At the HSE06-D3(BJ)//r²SCAN+rVV10 level, the reaction O-H* + HfI4 → O-HfI3* + HI at a full inhibitor layer of butanethiol (bound by BuSH + OH* → C4H9S* + H2O; 3.3 per nm²), less one molecule per cell, on non-crystalline HfO2 with 6.7 surface OH groups per square nanometer (1.19 nm² cell) (remark: not checked against measurements; one patch of a glass that a learned potential made) shows a reaction energy (from the separated reactants to the adsorbed products) of -1.31 eV.

At the RPBE//rev-vdW-DF2 level, the H adatom on Rh(111) at an initial EtCp coverage of 1.9 nm⁻² (1.57 nm² cell) (remark: the same calculation in rev-vdW-DF2 missed its lab check on clean surfaces; the clean surface's cell may differ in width) shows a change in adsorption energy from the clean surface (positive if weaker) of 0.06 eV.